PBEsol on HSE06 bands with spin–orbit coupling run on MgInAlO4 (R3m), +2% uniaxial deformation along [0001] finished: direction-averaged μe at room temperature = 213.5 cm² V⁻¹ s⁻¹, μe along the stress axis at room temperature = 167.3 cm² V⁻¹ s⁻¹, μn (⊥ stress, avg., 300 K) = 236.6 cm² V⁻¹ s⁻¹
r2SCAN+rVV10 run on L12 VPt3, +1.5% uniaxial deformation along [001] finished: near-Fermi-level density of states (DOS, window half-width ≈ 0.2 eV) = 0.951 states/eV per atom, DOS spin polarization near EF = 62.97 %, highest spin magnetic moment among all atomic sites = 1.680 Bohr magnetons, energy difference ΔE with respect to the unstrained lattice = 2.469 meV per atom, axial stress under uniaxial loading (tensile positive) = 3.641 GPa; vs experiment: unstrained VPt3 (phase not stated): ordered moment = 1 μB (for V, 1.7 K, atomically ordered)
HSE06 run on Li2Ga (Cmcm) finished: lowest zone-centre optic mode frequency (negative when imaginary) = 79.27 cm^-1
OFR2 run on Hf4AuC2P (P-6m2) finished: near-Fermi-level density of states (DOS, window half-width ≈ 0.2 eV) = 0.400 states/eV per atom